compound, symmetry, functional, result
AsBa6Br3N2, #12, r2SCAN+rVV10, mh* along b 2.7 m_0; hole eff. mass (a direction) 3.9 m_0; hole effective mass perpendicular to the ab plane 11 m_0
I6ScY, #5, r2SCAN+rVV10, effective mass of holes at 19° to the ab-plane normal 0.67 m_0; effective mass of holes at 19° to the a-axis 1.6 m_0; mh* along b 3.4 m_0
AsI2NZn4, #82, r2SCAN, hole effective mass mh* in the (001) plane 0.67 m_0; c-axis hole effective mass 1.0 m_0
K2HgPt(CN)6·2H2O, P21/c, r2SCAN+rVV10, mh* along b 0.42 m_0; c-axis hole effective mass 4.4 m_0
gadolinium iodate, #14, r2SCAN, effective mass of holes at 4° to the ab-plane normal 1.8 m_0; mh* along b 4.9 m_0; effective mass of holes at 4° to the a-axis 5.9 m_0
K2PbSnTe4, I-42m, r2SCAN+rVV10, hole effective mass mh* in the (001) plane 1.2 m_0; c-axis hole effective mass 0.23 m_0
CH6LiN5O5, #14, r2SCAN+rVV10, mh* along b 9.5 m_0; effective mass of holes at 4° to the ab-plane normal 36 m_0
CaGeO5V, #15, r2SCAN+U, valence-band hole effective mass at an angle of 3° to the reciprocal axis a* 3.2 m_0; mh* along b 12 m_0; effective hole mass along a direction tilted 3° from the c axis 15 m_0